Calculated properties

Calculations on AlB2-type hafnium diboride [P6/mmm, No. 191] (+2.25% biaxial strain in the (10-10) plane) with r2SCAN+D3(BJ)+SOC yield an electronic density of states near the Fermi level (within about 0.2 eV) of 0.093 states/eV per atom, a strain energy per atom of 19.00 meV per atom and an average of the two in-plane principal stresses (tension taken as positive) of 13.27 GPa. Calculations on Si₅C₂Ge₂Sn [R3m, No. 160] with r²SCAN yield a ΔEf of 0.47 eV atom⁻¹.